First-principles data

- Cs2PdBi2 [Cmcm]: r2SCAN and r2SCAN+rVV10 largest ω_LO among the polar modes 194 cm⁻¹